r²SCAN+rVV10 run on Mg7Au2In (space group P4/mmm), (111) surface finished: surface energy σ = 0.91 J m-2
r²SCAN run on strontium ferrate(VI) (space group I4_1/a), (112) facet finished: surface energy σ = 0.88 J m-2